{"formula": "Ti₂Ta₂AlC₃", "sg": "P3m1", "case": "N incorporated on the C sublattice (site 2 of 6), dopant: N, 4.17%", "xc": "DFT-r2SCAN", "lattice constant a [Å]": 3.094, "lattice constant c [Å]": 23.84, "mean distance from the doped site to its 6 nearest neighbours [Å]": 2.157, "change in volume per atom [%]": -0.178}